{"formula": "barium zinc indium germanide (Ba3ZnInGe2)", "sg": "C2/c, No. 15", "xc": "SOGGA", "N(E) within ~0.4 eV of E_F [states/eV per atom]": 0.633}
{"formula": "Nb3WCN3", "sg": "P3m1", "case": "O substituting for N (site 1 of 3), 1 in 12", "xc": "DFT-LDA", "N(E) within ~0.4 eV of E_F [states/eV per atom]": 0.127}
{"formula": "barium lanthanum antimonide (BaLa5Sb6)", "sg": "C2/m, No. 12", "case": "hafnium dopant on a lanthanum site (site 3 of 3), 1-in-15 replacement", "xc": "hybrid DFT (HSE06)", "N(E) within ~0.4 eV of E_F [states/eV per atom]": 0.297}
{"formula": "MgAu2Bi", "sg": "P4/mmm", "case": "neutral Bi vacancy, 32-atom cell", "xc": "DFT (PBEsol)", "N(E) within ~0.4 eV of E_F [states/eV per atom]": 0.357}